| Crystal | Space group | Method | Result |
|---|---|---|---|
| orthorhombic NiRh5Pt6 | Immm, orthorhombic | r²SCAN | spontaneous magnetization 0.42 T; spin polarization P at the Fermi energy 1 % |
| tetragonal LaPaGe2O8 | I-4m2, tetragonal | r²SCAN | mh (∥ ab) 0.74 m_e; hole eff. mass (c direction) 7.7 m_e |